We ran r²SCAN+rVV10 on the 121Sb Mössbauer spectrum of Ca5Sb4 in #64 and found that its site-averaged isomer shift δIS (rel. to InSb) is 1.14 mm/s.
When the 121Sb Mössbauer spectrum of MnNiSb4 in #10 is calculated with r2SCAN, the site-averaged isomer shift δIS (rel. to InSb) is -0.87 mm/s.